We ran WC on yttrium orthoscandate (R-3c) and found that its formation energy per atom is -3.68 eV per atom.
When CoFeF5 (P21/c) is calculated with PBE+U, the formation energy per atom is -2.50 eV per atom.
We ran PET-MAD-S 1.6 (machine-learned potential) on MoWS4 (P-3m1) (remark: doubtful: it includes the strain energy of another functional's geometry) and found that its formation energy per atom is -0.96 eV per atom.
We ran PBEsol on Ni2In-type Cu2In and found that its formation energy per atom is 0.07 eV per atom. In the lab, it shows a formation enthalpy of -24 kJ/mol (η).
When KLaHf2O6 (P4/mmm) is calculated with r²SCAN, the formation energy per atom is -3.54 eV per atom.
We ran PBE on HfSiC2 (P3m1) and found that its formation energy per atom is -0.12 eV per atom.
When ZnTiSb2 (R3m) is calculated with PET-OMAD-S (machine-learned potential), the formation energy per atom is 0.18 eV per atom.
When Nb3TaO8 (Cmmm) is calculated with optB88-vdW (remark: doubtful: it includes the strain energy of another functional's geometry), the formation energy per atom is -2.88 eV per atom.